Simulation summary

Formula; Space group; Theory; Computed electronic band gap [eV]
InAl2GaBP5; Cm, No. 8; HSE06; 1.0